Crystal	Symmetry	Method	Remark	Result	measured
FeNi2	I4/mmm	PET-OMat-S (machine-learned potential)	-	second-order elastic constant C44 121.4 GPa; Poisson's ratio (Voigt–Reuss–Hill average) 0.283; speed of sound (longitudinal, polycrystalline) 5.628 km/s; aggregate shear-wave velocity V_S 3.099 km/s; θ_D^el 461.9 K	-
lonsdaleite Si	-	WC	-	second-order elastic constant C44 45.83 GPa; Poisson's ratio (Voigt–Reuss–Hill average) 0.234; speed of sound (longitudinal, polycrystalline) 8.618 km/s; aggregate shear-wave velocity V_S 5.082 km/s; θ_D^el 613.8 K	Si (Fd-3m): longitudinal speed of sound = 9.1 km/s, transverse speed of sound = 5.34 km/s; Si (diamond, Fd-3m): Poisson's ratio = 0.27 (single crystal, 300 K), Debye temperature = 636 K (calorimetric, low-temperature limit)
MgAl7	R-3m	MEAM (force field)	-	second-order elastic constant C44 28.78 GPa	-
Sc4InN5	I4/mmm	PET-OMAD-S (machine-learned potential)	-	second-order elastic constant C44 134.4 GPa; Poisson's ratio (Voigt–Reuss–Hill average) 0.217; speed of sound (longitudinal, polycrystalline) 8.442 km/s; aggregate shear-wave velocity V_S 5.075 km/s; θ_D^el 741.6 K	-
Pb8SeS3Te4	R-3m	MACE-MPA-0 (machine-learned potential)	-	second-order elastic constant C44 31.43 GPa; ω_max(Γ) of the simulation cell 154.8 cm^-1; mixing energy relative to Pb2SeTe and Pb2STe in the R-3m structure 0.915 meV atom⁻¹; Poisson's ratio (Voigt–Reuss–Hill average) 0.279; speed of sound (longitudinal, polycrystalline) 3.027 km/s; aggregate shear-wave velocity V_S 1.676 km/s	-
In4GaAs5	R3m	SevenNet-l3i5 (machine-learned potential)	-	second-order elastic constant C44 20.17 GPa	-
SrMgScCd	P4mm	SevenNet-l3i5 (machine-learned potential)	-	second-order elastic constant C44 19.67 GPa; Poisson's ratio (Voigt–Reuss–Hill average) 0.319	-
ZrMoCN	P3m1	PET-OMat-S (machine-learned potential)	-	second-order elastic constant C44 110.2 GPa	-
MnFeNi2	I-4m2	MEAM (force field)	not the ground state	second-order elastic constant C44 79.01 GPa	-
CdInGaSe4	I-4	SevenNet-l3i5 (machine-learned potential)	-	second-order elastic constant C44 21.20 GPa; ω_max(Γ) of the simulation cell 234.2 cm^-1; mixing energy relative to CdGa2Se4 and CdIn2Se4 in the I-4 structure -0.565 meV atom⁻¹; Poisson's ratio (Voigt–Reuss–Hill average) 0.278; speed of sound (longitudinal, polycrystalline) 3.148 km/s; aggregate shear-wave velocity V_S 1.746 km/s	-
CaHfO2F2	R3m	SevenNet-l3i5 (machine-learned potential)	-	second-order elastic constant C44 76.01 GPa; Poisson's ratio (Voigt–Reuss–Hill average) 0.305; speed of sound (longitudinal, polycrystalline) 5.571 km/s; aggregate shear-wave velocity V_S 2.952 km/s; θ_D^el 423.0 K	-
ilmenite-type MgSnO3	R-3	MACE-MPA-0 (machine-learned potential)	-	second-order elastic constant C44 66.81 GPa	-